Calculated properties

At the LDA level, ordered ZrBr1.5Cl2.5 [P1, #1] (under biaxial strain of -2% in the (001) plane) shows a volume of 26 Å³ per atom.
According to PBE+D3(BJ), NbSTe [P63mc] has a density of states within about 0.2 eV of the Fermi level of 1.103 states/eV per atom.
At the r2SCAN level, ordered Al0.5Ga0.5N [P4/mmm, #123] (-0.5% [110] uniaxial strain) shows an energy relative to the unstrained cell of 0.207 meV/atom and a uniaxial stress, positive in tension of -1.510 GPa.
At the optB88-vdW level, cubic InKRb2F6 shows a mean electron effective mass of 0.56 electron masses.